Calculated properties

We ran one-shot HSE06 on r²SCAN+rVV10 orbitals and geometries on a free-standing (111) film of 5 cation layers cut from monoclinic (P21/c) ZrO2 (with 3 NH3 taken up on each face per 49 Å² cell) (remark: not checked against measurements; sensitive to the arrangement of H; the k-mesh can miss a band edge) and found that its electron affinity (from the bulk band edge, mean of both faces) is -0.06 eV.

When an unsupported (101) nanosheet comprising 4 cationic layers of orthorhombic Pca21-HfO₂ (polar axis [001], positive face: F⁻ added, negative face: O → F, 1 each per 36 Å²) is calculated with HSE06 on r²SCAN+rVV10 geometries (remark: not checked against measurements; the k-mesh can miss a band edge), the electron affinity (from the bulk band edge, polarization's positive face) is 1.98 eV and the electron affinity (from the bulk band edge, polarization's negative face) is 2.68 eV.

We ran one-shot HSE06 on r²SCAN+rVV10 orbitals and geometries on an unsupported (110) nanosheet comprising 6 cationic layers of orthorhombic Pca21-Hf₀.₅Zr₀.₅O₂ (P ∥ c, alternating Hf/Zr planes, unpassivated) (remark: not checked against measurements; the k-mesh can miss a band edge) and found that its electron affinity (from the bulk band edge, mean of both faces) is 1.09 eV.

We ran one-shot HSE06 on r²SCAN+rVV10 orbitals and geometries on a free-standing (110) film of 3 cation layers cut from rutile (P42/mnm) TiO2 (bare) (remark: not checked against measurements; one-shot gaps come out too wide in this compound; the k-mesh can miss a band edge) and found that its electron affinity (from the bulk band edge, mean of both faces) is 4.53 eV.